Calculated properties

Crystal & Symmetry & System & Method & Remark & Theoretical energy band gap [eV] \\
\hline
ordered AlP$_{0.5}$As$_{0.5}$ & R$\bar{3}$m & - & HSE06 & - & 0.00 \\
Ru5Ni3 & C2/m & - & PBEsol & - & 0.00 \\
CrGe & - & (10-10) film, about 12 Å thick, with Ga for the outermost Ge & HISS & - & 0.00 \\
ZrI$_2$Br & Amm2 & - & HSE06+D3 & - & 1.03 \\
WInO4 & P21/c & - & v2-sregTM & - & 0.00 \\
Pd$_8$MnV$_2$ & C2/m & - & LDA & - & 0.00 \\
ordered In$_{0.4}$Al$_{0.6}$P$_{0.6}$As$_{0.4}$ & Imm2 & - & HSE06 & - & 1.97 \\
Ir$_8$Mo & I4/mmm & (1 0 0) surface plane, thickness t = 16.3 Å & SG4 & - & 0.00 \\
Zn$_4$IrY$_5$ & P4/mmm & (1 1 0) surface plane, thickness t = 7.4 Å & HSE06 & - & 0.00 \\
scandium thiophosphate & P$\bar{1}$ & two-dimensional crystal, 2L & rVV10 & - & 1.69 \\
Ta2Nb2CN3 & P-3m1 & (11-20) surface, 4.6 Å film & HSE12 & - & 0.00 \\
Rh$_2$V & Fmmm & - & HISS+SOC & - & 0.00 \\
PtPd$_5$Yb$_2$ & I4/mmm & - & LDA & 4f levels left out & 0.00 \\
dicobalt nitride & Pnnm & (1 0 0) surface plane, thickness t = 10.6 Å & WC & - & 0.00 \\
Zn$_6$Mg$_6$Ca & P6/mmm & - & HSE06 & - & 0.00 \\
ZnAgYLa & F$\bar{4}$3m & (1 1 0) surface plane, thickness t = 12.9 Å & HSE06 & - & 0.00 \\